Simulation summary

pair of neutral Ti atoms in vacuum, ΔE = E_pair − ΣE_atom, lowest electronic state identified | scalar-relativistic MP2 (remark: not checked against measurements; less sure, as one determinant describes the pair poorly; far from CCSD(T), as second order isn't enough) | E_int at R = 1.5 Å -0.751 eV
bare Ru(0001), reaction C4H9S* → C4H9* + S* at a full inhibitor layer of butanethiol (bound by BuSH → C4H9S* + ½ H2; 5.7 per nm²), 1.57 nm² cell | transition-state theory on optB88-vdW//r2SCAN+rVV10 (remark: r2SCAN+rVV10 missed its lab check on layers' densities and losses; the loss may only thin the layer; the product can fall back, so it assumes a further step that takes 1 s; the products may lie far above their lowest places) | log10 of the net rate per site in s⁻¹ at 150 °C, ignoring competing reactions -2.6 | log10 of the net rate per site in s⁻¹ at 250 °C, ignoring competing reactions -2.1 | log10 of the net rate per site in s⁻¹ at 350 °C, ignoring competing reactions -1.8 | log10 of the net rate per site in s⁻¹ at 450 °C, ignoring competing reactions -1.5
bare Cu(111) versus methylated amorphous SiO2 (a model of SiOCH), with 2.8 Si-CH3 and 1.4 OH per nm², initial uptake of RuO4 after the inhibitor pyridine (100 Pa; a full layer wherever it stays), precursor pressure of 10 Pa | transition-state theory on optB88-vdW//r2SCAN+rVV10 (no better than guessing on published processes) (remark: r2SCAN+rVV10 missed its lab check on sticking probabilities; first steps on ideal surfaces, not a film's selectivity; one patch of a glass that a learned potential made; the slab may have a lower form; this approach missed its lab check on selectivity; uptake on Cu(111) is rough; uptake on SiOCH may be too low) | log10 of the relative uptake rate on Cu(111) versus SiOCH at 150 °C 12.0 | log10 of the relative uptake rate on Cu(111) versus SiOCH at 250 °C 10.5 | log10 of the relative uptake rate on Cu(111) versus SiOCH at 350 °C 9.5
Ir (space group Fm-3m, no. 225), freestanding [110]-oriented nanowire, 0.82 nm in diameter,, 10-atom repeat unit, axial transport at 300 K | PBEsol + non-self-consistent spin-orbit coupling on rescaled r2SCAN geometries (remark: not checked against measurements; functionals differ widely on its moments) | ballistic conductance for a Fermi level shift of -0.2 eV 9.37 G₀ | ballistic conductance for a Fermi level shift of -0.1 eV 9.65 G₀ | ballistic conductance for a Fermi level shift of +0.1 eV 10.8 G₀ | ballistic conductance for a Fermi level shift of +0.2 eV 10.7 G₀
W(110) (clean surface), reaction Mo(CO)6 → Mo(CO)5* + CO* at a full inhibitor layer of 1,2,4-triazole (bound by triazole → C2H3N3*; 2.7 per nm²), less one molecule per cell,, 1.48 nm² supercell, gas pressure 10 Pa | transition-state theory on rev-vdW-DF2//r2SCAN+rVV10 (remark: not checked against measurements; an unconfirmed saddle; with estimated vibrations) | Arrhenius activation energy of the surface reaction starting from the adsorbed state at 250 °C 0.76 eV | common logarithm of the forward reaction rate coefficient (per second, from the adsorbed state) at 250 °C 5.8 | decadic logarithm of the reverse reaction rate constant, k in s⁻¹, at 250 °C 11.9 | log10(r_fwd / s⁻¹) per site at 250 °C, reverse reaction neglected 4.1
amorphous InGaZnO4 with a low mass density of 5.53 g cm⁻³, O atom (bonded to 3 Ga; 3.48 Å from the defect) at interstitial H (charge -1; as a hydroxyl; nearest metals In at 2.6 Å, Ga at 2.6 Å, Ga at 3.1 Å, In at 3.3 Å and Ga at 3.4 Å) | LAK on r2SCAN geometries (remark: such values missed their lab check; a learned potential made the glass; metals trap two of the electrons, and in HSE06 such forms are almost never as stable as charge +1) | nuclear quadrupole coupling constant C_Q of ¹⁷O 4.25 MHz
Mo(110) (clean surface), reaction [C5H7O2]* + Ru(EtCp)2 → EtCp* + [C5H7O2]Ru(EtCp)* (Ru(EtCp)2 = bis(ethylcyclopentadienyl)ruthenium) at a full inhibitor layer of acetylacetone (enol) (bound by Hacac → C5H7O2* + ½ H2; 3.3 per nm²), less one molecule per cell,, surface cell area 1.54 nm² | rev-vdW-DF2//r2SCAN+rVV10 (remark: not checked against measurements; from a constrained structure, not a true saddle; the reference layer relaxed to a lower form) | ΔE_TS (vs. separated reactants) 4.35 eV | E_a from the adsorbed state 5.08 eV
SiF3⁺ + GeH3 + 2e⁻ channel in electron ionization of gas-phase Si(GeH3)F3 | r2SCAN-D4//ωB97X-D3(BJ) (remark: not checked against measurements) | reaction threshold energy from thermochemistry at 0 K 12.44 eV
one N atom replacing one O atom in amorphous Ga-Zn oxide (Ga:Zn atomic ratio 5:1), at an O site with original Ga–O bond lengths of 1.81, 1.87 and 1.96 Å | DD-PBE0 (remark: a learned potential made the glass; not checked against measurements, and a related check on crystals missed; one site in one model) | transition level (+/-) below E_c 2.21 eV | transition level (+/-) above E_v 2.44 eV
transformation of CH3C(O)OOH plus Ge(OH)2(SiH3)2 into CH3COOH plus Ge(OH)2(SiH3)(OSiH3) under aqueous conditions, un-ionized molecules at 1 M in pure water, without explicit solvation | PBE0-D3(BJ)/SMD//B3LYP-D4 (remark: checked against only a few measurements) | Δ_rG(25 °C) -435.8 kJ mol⁻¹
a-Ga2O3, O atom (bonded to 3 Ga; 3.42 Å from the defect) at an O vacancy holding one H (charge -1; as H on metal; the missing O was bonded to 3 Ga; nearest metals Ga at 1.7 Å, Ga at 1.8 Å, Ga at 2.5 Å, Ga at 3.0 Å and Ga at 3.7 Å) | LAK on r2SCAN geometries (remark: such values missed their lab check; a learned potential made the glass; metals trap two of the electrons, and in HSE06 such forms are almost never as stable as charge +1) | nuclear quadrupole coupling constant C_Q of ¹⁷O 3.62 MHz
otherwise H-covered Ge(110), reaction Ge2H6(g) → GeH3* + GeH3* (dissociative adsorption) at two bonded surface atoms (bare Ge and bare Ge), 1.36 nm² cell | r2SCAN+rVV10 (remark: not checked against measurements) | adsorption energy before reaction (negative if bound) -0.45 eV | ΔE_rxn from the separated reactants to the product, at the most favourable site found -2.01 eV
amorphous Rh80B20, melt-quenched | GGA-PBEsol (remark: a learned potential made the glass) | typical B–B nearest-neighbor distance 3.13 Å | typical B–Rh distance (closest Rh to each B) 2.08 Å | typical Rh–Rh nearest-neighbor distance 2.58 Å
gaseous NiI, name: nickel monoiodide | ωB97M-V//ωB97X-D3(BJ) (remark: a ground state's spin is unsure) | Ni 4s AO contribution to the excess-electron MO (optimized anion) 64 % | I 5p AO contribution to the excess-electron MO (optimized anion) 16 % | fraction of the relaxed anion's excess-electron orbital outside the occupied free-atom shells 15 % | RMS radius of the excess-electron orbital in the relaxed anion 2.3 Å
gas-phase dissociative electron attachment e⁻ + Sn(NEtMe)4 → Sn(NEtMe)3⁻ + NEtMe | B2GP-PLYP-D3(BJ)//ωB97X-D3(BJ) (remark: not checked against measurements) | reaction threshold energy from thermochemistry at 0 K 0.16 eV
[Al(C2H3O2)3(H2O)3] species in an aqueous medium, octahedral, singlet, ligand bound by 3 carboxyl O; ligand, in any protonation state: acetate | ωB97M-V/SMD//B3LYP-D4 with no outer waters | highest occupied MO energy -10.514 eV | LUMO energy (may be a diffuse state) 0.584 eV | continuum solvation energy -88.6 kJ mol⁻¹ | electric dipole moment (μ) 2.59 D